Simulation summary

- Ga2O3 with an amorphous structure, O atom (bonded to 3 Ga; 3.50 Å from the defect) at interstitial H (charge -1; as a hydroxyl; nearest metals Ga at 2.4 Å, Ga at 2.4 Å, Ga at 2.8 Å, Ga at 3.0 Å and Ga at 3.3 Å): HSE06 on r2SCAN geometries (remark: such values missed their lab check; a learned potential made the glass; metals trap two of the electrons, and in HSE06 such forms are almost never as stable as charge +1; includes a lasting rearrangement of the glass) quadrupole coupling C_Q of ¹⁷O 5.83 MHz
- amorphous Ga-Zn oxide (Ga:Zn = 1:5), O atom (bonded to 1 Ga and 2 Zn at 1.85 to 1.93 Å), defect-free, quenched sample 2: r2SCAN (remark: such values missed their lab check; a learned potential made the glass) quadrupole coupling C_Q of ¹⁷O 3.53 MHz, field-gradient asymmetry η 0.02
- InGaZnO4 with an amorphous structure, O atom (bonded to 1 In and 2 Ga; 3.06 Å from the defect) at an O vacancy (charge 0; the missing O was bonded to 3 In and 1 Ga; nearest metals In at 1.8 Å, In at 2.0 Å, In at 2.2 Å, Ga at 2.4 Å and Ga at 3.3 Å): r2SCAN (remark: such values missed their lab check; a learned potential made the glass) quadrupole coupling C_Q of ¹⁷O 5.23 MHz, field-gradient asymmetry η 0.61
- amorphous In-Zn oxide (In:Zn = 1:1), O atom (bonded to 2 In and 1 Zn; 3.49 Å from the defect) at interstitial H (charge -1; as a hydroxyl; nearest metals In at 2.6 Å, In at 2.7 Å, In at 2.7 Å, Zn at 2.9 Å and Zn at 3.1 Å): LAK on r2SCAN geometries (remark: such values missed their lab check; a learned potential made the glass; metals trap two of the electrons, and in HSE06 such forms are almost never as stable as charge +1; includes a lasting rearrangement of the glass; the sign means little, as η is near 1) quadrupole coupling C_Q of ¹⁷O -5.48 MHz
- non-crystalline In-Zn oxide of metal composition In:Zn = 1:2, O atom (of a hydroxyl; neighbours Zn at 1.94 Å (which has 4 O), In at 2.33 Å (4 O), In at 2.47 Å (7 O); H at 0.976 Å; 0.98 Å from the defect) at interstitial H (charge -1; as a hydroxyl; nearest metals Zn at 2.4 Å, Zn at 2.5 Å, In at 2.6 Å, In at 2.6 Å and In at 2.8 Å): LAK on r2SCAN geometries (remark: such values missed their lab check; a learned potential made the glass; it may ionize in a larger cell; metals trap two of the electrons, and in HSE06 such forms are almost never as stable as charge +1; includes a lasting rearrangement of the glass) quadrupole coupling C_Q of ¹⁷O -5.99 MHz, field-gradient asymmetry η 0.25
- amorphous indium gallium zinc oxide with an atomic ratio of In:Ga:Zn = 1:4:1, O atom (bonded to 3 Ga; 2.66 Å from the defect) at interstitial H (charge -1; as a hydroxyl; nearest metals Ga at 2.4 Å, Ga at 2.4 Å, Ga at 2.4 Å, Ga at 2.5 Å and Ga at 2.8 Å): HSE06 on r2SCAN geometries (remark: such values missed their lab check; a learned potential made the glass; it may ionize in a larger cell; metals trap two of the electrons, and in HSE06 such forms are almost never as stable as charge +1) quadrupole coupling C_Q of ¹⁷O 6.20 MHz
- amorphous indium gallium zinc oxide with an atomic ratio of In:Ga:Zn = 2:1:1, O atom (bonded to 3 In; 3.03 Å from the defect) at an O vacancy holding one H (charge +1; as H on metal; the missing O was bonded to 3 In and 1 Ga; nearest metals In at 2.0 Å, Ga at 2.0 Å, In at 2.7 Å, In at 3.3 Å and Ga at 3.6 Å): HSE06 on r2SCAN geometries (remark: such values missed their lab check; a learned potential made the glass) quadrupole coupling C_Q of ¹⁷O 5.60 MHz
- amorphous In-Zn oxide (In:Zn = 1:3), O atom (bonded to 2 In and 2 Zn; 3.15 Å from the defect) at interstitial H (charge -1; as a hydroxyl; nearest metals Zn at 2.2 Å, In at 2.4 Å, Zn at 2.5 Å, In at 2.6 Å and Zn at 2.6 Å): r2SCAN (remark: such values missed their lab check; a learned potential made the glass; it may ionize in a larger cell; metals trap two of the electrons, and in HSE06 such forms are almost never as stable as charge +1; includes a lasting rearrangement of the glass) quadrupole coupling C_Q of ¹⁷O 3.47 MHz, field-gradient asymmetry η 0.34
- In2O3 with an amorphous structure, O atom (bonded to 4 In; 3.56 Å from the defect) at an O vacancy (charge +2; the missing O was bonded to 3 In; nearest metals In at 2.5 Å, In at 2.7 Å, In at 2.8 Å, In at 2.9 Å and In at 3.6 Å): LAK on r2SCAN geometries (remark: such values missed their lab check; a learned potential made the glass) quadrupole coupling C_Q of ¹⁷O 2.53 MHz
- non-crystalline In-Ga oxide of metal composition In:Ga = 3:1, O atom (bonded to 3 In; to 4 In without the defect; 2.81 Å from the defect) at an O vacancy holding one H (charge -1; as H on metal; the missing O was bonded to 1 In and 2 Ga; nearest metals Ga at 1.8 Å, In at 2.0 Å, Ga at 2.7 Å, Ga at 3.0 Å and Ga at 3.5 Å): r2SCAN (remark: such values missed their lab check; a learned potential made the glass; it may ionize in a larger cell; metals trap two of the electrons, and in HSE06 such forms are almost never as stable as charge +1) quadrupole coupling C_Q of ¹⁷O 3.25 MHz, field-gradient asymmetry η 0.37
- amorphous indium gallium zinc oxide with an atomic ratio of In:Ga:Zn = 1:3:6, O atom (bonded to 1 Ga and 2 Zn; 2.67 Å from the defect) at interstitial H (charge -1; as H on metal; nearest metals Ga at 1.6 Å, Zn at 2.0 Å, Zn at 2.1 Å, Zn at 3.2 Å and Zn at 3.3 Å): r2SCAN (remark: such values missed their lab check; a learned potential made the glass; usually not the lowest form at this charge; the sign means little, as η is near 1) quadrupole coupling C_Q of ¹⁷O -4.66 MHz, field-gradient asymmetry η 0.93
- non-crystalline Ga-Zn oxide of metal composition Ga:Zn = 1:1, O atom (bonded to 2 Ga and 1 Zn; 2.25 Å from the defect) at an O vacancy (charge +2; the missing O was bonded to 2 Ga and 2 Zn; nearest metals Ga at 1.8 Å, Ga at 2.4 Å, Zn at 2.5 Å, Zn at 2.8 Å and Zn at 2.8 Å): r2SCAN (remark: such values missed their lab check; a learned potential made the glass; includes a lasting rearrangement of the glass) quadrupole coupling C_Q of ¹⁷O 6.58 MHz, field-gradient asymmetry η 0.52